First-principles data

PBEsol+D3(BJ) predicts that ordered Ga₀.₂Al₀.₈As₀.₂Sb₀.₈(11-20) [R3m] (4.3 Å thin film) has a conduction band minimum below the vacuum level of 3.57 eV.
PET-OMat-S (machine-learned potential) gives Mn(Ga) (3-fold site) in iron trigallide (FeGa₃) [P4₂/mnm] (substitution level 1/24) a substitution energy of 1.32 eV.
DFT-LDA gives Bi substituting for Sn (site 3 of 3) in TiSn3S4Se4 [Pm] (1 in 6) (remark: doubtful: it includes the strain energy of another functional's geometry) a substitution energy of 1.19 eV.
rVV10 predicts that Ag₈As [I4/mmm] has a DOS within ~0.4 eV of EF of 0.306 states/eV per atom.
HSE06 hybrid DFT predicts that Al₅AsTe₂Se₂ [Immm] has a calculated band-gap energy of 0.00 eV.
HISS predicts that SrHfP₂(11-20) [R3m] (11.5 Å thin film) (remark: doubtful: it includes the strain energy of another functional's geometry) has a specific surface energy of 0.99 J/m2.
DFT (PBEsol) gives SrGaSb(110) [Pnma] (8.3 Å thin film) a work function φ of 3.47 eV.
r2SCAN meta-GGA gives B₄Si₄Ge₄As₃P [P2] a D_calc of 4.348 g/cm^3, an average nearest-neighbor distance of 2.135 Å, an a-axis length of 5.136 Å, a unit-cell edge length b of 10.16 Å, a unit cell dimension c of 5.136 Å and a lattice angle β of the conventional cell of 90.05 degrees.
HSE06 hybrid DFT gives Mn substituting for Cr in HCrO2 [Pc] (1 in 12) (remark: doubtful) a calculated widest DOS gap near the Fermi level EF of 2.596 eV. In the lab, HCrO2 (phase not stated) shows an optical gap of 3.0 eV (n-type inner layer of passive film on Cr, pH 8.5 buffer, photocurrent spectroscopy).
HSEsol predicts that Cu₂CdSiSe₃Te(010) [Cm] (8.2 Å thin film) has a conduction band minimum below the vacuum level of 3.89 eV.
DFT (PBEsol) predicts that the (110) surface of Nb2CrMn [Fm-3m] (8.6 Å film) has a work function φ of 4.62 eV.
r2SCAN meta-GGA predicts that Bi(Co) in C15 NbCo₂ (substitution level 1/16) has a DOS within ~0.4 eV of EF of 1.347 states/eV per atom.
r2SCAN meta-GGA gives Cᵢ× in ZrCu₄Al₈ [Immm] (supercell of 26 atoms) a displacement d_max of the most displaced host atom of 0.162 Å.
r2SCAN meta-GGA predicts that Cs₂AuCdO(010) [P2₁/m] (7.3 Å thin film) has an average nearest-neighbor distance of 2.464 Å, a film thickness (nucleus to nucleus) of 6.398 Å and a shortest interatomic distance of 2.033 Å.
vdW-DF-cx predicts that MoPt₅Cu₄(110) [P4/mmm] (7.8 Å thin film) has a work function φ of 5.13 eV.
DFT-LDA gives a free-standing 2D crystal of ordered InTe₀.₅Se₀.₅ [Cm] (layer count 4) a harmonic mean of the directional hole effective masses of 1.949 m_e.
r2SCAN meta-GGA gives a sheet of GaTe [R-3m] (2 layers) a conduction band minimum below the vacuum level of 3.91 eV.
HSE06 hybrid DFT gives GaAl₃As₃Bi [R3m] a cell volume per atom of 25.0 Å^3/atom.
HSE06 hybrid DFT predicts that V(Al)× (12-fold site) in Ti₂CoAl₂ [I4mm] (supercell of 25 atoms) has a DOS within ~0.4 eV of EF of 0.555 states/eV per atom.
SevenNet-0+D3(BJ) (machine-learned potential) gives ordered ZrSe₀.₇₅S₀.₂₅ [C2] a shear sound speed (polycrystalline) of 2.414 km s⁻¹ and an elastic Debye temperature θD of 301.9 K.
PBEsol+DMFT predicts that Ge(Al) in Hf₂Cr₃Al [R-3m] (substitution level 1/4) has a largest screened d-shell local moment in the paramagnetic phase of 0.299 μB and a max. instantaneous d moment of 2.014 μB.
PBEsol+D3(BJ) predicts that Si(P) (site 2 of 2) in ordered GaP₀.₇₅Sb₀.₂₅ [I-42m] (substitution level 1/12) (remark: doubtful) has a total magnetic moment per cell of 0.147 μB and a largest atomic spin magnetic moment of 0.044 μB.
r2SCAN+rVV10 predicts that Ti(Sc) in a sheet of scandium thiophosphate (ScPS₄) (substitution level 1/6) (remark: doubtful: it includes the strain energy of another functional's geometry) has a substitution energy of 1.76 eV.
DFT-LDA predicts that Ca(Mg) (site 2 of 2) in Mg₂ZnWO₆ [R3] (substitution level 1/8) (remark: doubtful: it includes the strain energy of another functional's geometry) has a substitution energy of -0.58 eV.